Computed values

Formula  Symmetry  Case  Theory  Remark  Result
a-SiO₂ functionalized with OH at 4.1 groups/nm²  -  C atom (in a molecule with no bond to the surface; bonded to 3 H and Si; one of 3 alike) of intact adsorbed trimethyl(pyrrolidino)silane, coverage 0.69 × 10¹⁴ cm⁻²  r2SCAN ΔSCF on r2SCAN+rVV10 geometries  its lab check passed, but had no case like this; one small patch, and a learned potential made the glass; the surface is metastable, as it has a lower form; at best metastable, as a reacted form is lower  C 1s XPS binding energy referred to the vacuum level of the surface before adsorption and calibrated to a single measured peak 290.05 eV
Ru₂Si  Pnma, No. 62  random distribution of silicon vacancies, concentration 19% on the silicon sublattice, 6.2 per 100 sites overall  r2SCAN on PBEsol geometries  many defects may have changed form on relaxing; a cell changed shape, which a film might not allow; not fully relaxed  rough proportion of the projected density of states (PDOS) at the Fermi energy due to silicon 1 %; rough proportion of the projected density of states (PDOS) at the Fermi energy due to ruthenium 99 %
anatase TiO2 with 1 Si for Ti in 8 formula units  -  (101) film at +2% biaxial strain, space group Cm, the ideal anatase cell's axes  LDA  the same calculation in PBEsol on the r2SCAN+rVV10 structure missed its lab check  optical dielectric constant ε_opt (E ∥ a) 6.51; ε_∞ along b 6.31; high-frequency relative permittivity parallel to the c axis 6.06
a-Si₃N₄ with an areal density of 4.3 per nm² for NH₂ and 4.3 per nm² for NH  -  reaction N-H* + HfCp(NMe2)3 → N-Hf(C5H5)(NMe2)2* + HNMe2 (HfCp(NMe2)3 = (cyclopentadienyl)tris(dimethylamido)hafnium) at a full inhibitor layer of hexafluoroacetylacetone (enol) (bound by Hhfac + NH2* → C5HO2F6* + NH3; 1.7 per nm²), in-plane cell area 1.16 nm²  r2SCAN+rVV10  an unconfirmed saddle; one patch of a glass that a learned potential made; the slab has a lower form  net Bader charge of the reacting H atom at the TS 0.43 e; net Bader charge of the reacting Hf atom at the TS 2.37 e
gas-phase proton-transfer reaction ZnCl₂ + HCOOH → Zn(HCOO)Cl + HCl  -  -  transition-state theory with Eckart tunneling on PBE0-D3(BJ)//ωB97X-D3(BJ)  the same calculation in ωB97M-V missed its lab check on rates  log10 rate constant (cm3 molecule-1 s-1, 100 °C, high-P limit) -14.9; log10 rate constant (cm3 molecule-1 s-1, 200 °C, high-P limit) -14.5; log10 rate constant (cm3 molecule-1 s-1, 300 °C, high-P limit) -14.2; log10 rate constant (cm3 molecule-1 s-1, 400 °C, high-P limit) -14.0
a free-standing (001) film of 4 cation layers cut from polar orthorhombic (Pca21) ZrO2  -  polar axis c, with 1 × (OH⁻ added on the positive face and H⁺ added on the negative face) per 27 Å² cell  r2SCAN+rVV10  not checked against measurements  interplanar spacing of cation planes 1 and 2, indexed from the surface the polarization points toward 2.439 Å; interplanar spacing of cation planes 2 and 3, indexed from the surface the polarization points toward 2.546 Å; interplanar spacing of cation planes 3 and 4, indexed from the surface the polarization points toward 2.497 Å
a-InGaZnO₄ obtained at a quenching rate of 270 K ps⁻¹  -  In atom (neighbours O at 2.09, 2.12, 2.13, 2.22, 2.41 and 2.56 Å; nearest metal Zn at 3.19 Å; 3.37 Å from the defect) at an O vacancy (charge +2; the missing O was bonded to 1 In, 1 Ga and 2 Zn; nearest metals Zn at 1.6 Å, In at 2.3 Å, Zn at 2.3 Å, Ga at 2.7 Å and In at 3.4 Å)  HSE06 on r2SCAN geometries  such values missed their lab check, which had only other elements; a learned potential made the glass  ¹¹⁵In NQCC (C_Q) -196 MHz; EFG tensor asymmetry 0.76
loss of H⁺ and H₂O from [Cu(C₃H₃O₄)(H₂O)₄]⁺ to give [Cu(C₃H₂O₄)(H₂O)₃] in water  -  ligand, in any protonation state: malonate  ωB97M-V/C-PCM//B3LYP-D4 with no outer waters and a literature proton hydration energy  the same calculation in ωB97M-V/SMD missed its lab check  negative base-10 logarithm of the acid dissociation constant at 25 °C -3.0
one Ir atom on a perfect, vacancy-free 1T-ZrS₂ ML sheet (freestanding)  -  saddle-point geometry for through-sheet diffusion  r2SCAN+rVV10  -  structural deformation energy of the sheet 3.22 eV
L12 Al₃Sc Σ5 (310)[001] STGB containing Ti substituted for Sc  -  solute concentration per unit boundary area: 0.95 nm⁻²  r²SCAN  -  nearest-neighbour Ti–Al spacing (minimum) 2.77 Å; nearest-neighbour Ti–Sc spacing (minimum) 3.41 Å; normal expansion relative to the clean grain boundary -0.03 Å
clean (110) surface of molybdenum  -  O atom (in CH3OS; bonded to S, and to Mo of the surface) of reacted MeSO3H (split into CH3OS (on Mo), O (on Mo) and OH (on Mo)), coverage 0.89 × 10¹⁴ cm⁻²  r2SCAN+rVV10  other products may be lower  bonded O–S distance 1.60 Å; d(O–Mo_surf) 2.13 Å; height h above the top non-H atom of the adsorbate-free slab 2.1 Å
reaction Ru(cod)(CO)2* → Ru(cod)(CO)* + CO* on Ru(0001)  -  cod: 1,5-cyclooctadiene  harmonic transition-state theory on rev-vdW-DF2  this method missed its lab check on barriers  log10 of the rate constant of the forward reaction in s⁻¹ at 200 °C 9.0; log10 of the rate constant of the forward reaction in s⁻¹ at 300 °C 9.9; log10 of the rate constant of the forward reaction in s⁻¹ at 400 °C 10.6; log₁₀(k_−1/s⁻¹), reverse step, per site with θ = 1 for each reacting adsorbate, T = 300 °C 7.9
AlMe3 adsorbed on fluorinated β-Ga2O3(010), with 2.9 terminal F and 8.7 bridging F per nm²  -  not dissociated, surface concentration 0.73E14 cm-2  r2SCAN+rVV10  partly dissociated, with a bond stretched by over 18%; the surface is metastable, as it has a lower form; at best metastable, as a reacted form is lower in r2SCAN+rVV10  shortest bond from adsorbate C to surface Ga 2.01 Å; shortest bond from adsorbate Al to surface F 1.74 Å; largest Δd(Al-C) on adsorption 0.451 Å; largest Δd(C-H) on adsorption 0.013 Å
a-C:H with a hydrogen content of 36 at.% (simulation cell C₉₆H₅₄)  -  one CH4 molecule, site of lowest insertion energy in one supercell, nearest atom of the unperturbed glass 2.25 Å from its center, tightest contact H–H 1.80 Å, thermal motion neglected  r2SCAN+rVV10  the glass is a bond-switching model  maximum guest harmonic frequency in the frozen-host approximation 3180 cm-1; rigid-host harmonic frequency ω of guest mode 2 (in descending order of frequency) 3150 cm-1; ω_harm of the guest (3rd highest mode, fixed host) 3120 cm-1; 4th highest harmonic vibrational wavenumber of the guest in the rigid glass 3010 cm-1; 5th highest harmonic vibrational wavenumber of the guest in the rigid glass 1540 cm-1; 6th highest harmonic vibrational wavenumber of the guest in the rigid glass 1540 cm-1
gas-phase dissociation MgH(tBu)⁻ → Mg(tBu) + H⁻  -  -  ωB97M-V//ωB97X-D3(BJ)  not checked against measurements  0 K dissociation energy 2.30 eV
amorphous In-Ga-Zn-O (In:Ga:Zn = 4:2:3)  -  In atom (bonded to 4 O; to 5 O without the defect; 2.43 Å from the defect) at an O vacancy holding one H (charge +1; as H on metal; the missing O was bonded to 3 In; nearest metals In at 2.1 Å, In at 2.2 Å, In at 2.4 Å, In at 3.1 Å and In at 3.2 Å)  HSE06 on r2SCAN geometries  such values missed their lab check, which had only other elements; a learned potential made the glass  ¹¹⁵In NQCC (C_Q) 209 MHz